compound, symmetry, theory, result
AlSiO3, P-31m, r2SCAN meta-GGA, n-type DOS effective mass 8.2 m_e; electron effective density of states (Nc) at room temperature 5.9e+20 cm⁻³; energy separation to the next conduction band 0.00 eV; effective mass of holes 0.94 m_e; density of states effective mass of holes 1.3 m_e; effective density of states in the valence band at room temperature 3.6e+19 cm⁻³
rhombohedral Ca₃HgBr₈, "R3̄m, rhombohedral", r2SCAN+rVV10, energy above the convex hull 17 meV atom⁻¹; cohesive energy 3.45 eV per atom; density 4.22 g cm⁻³; E_form (SOC) -1.837 eV per atom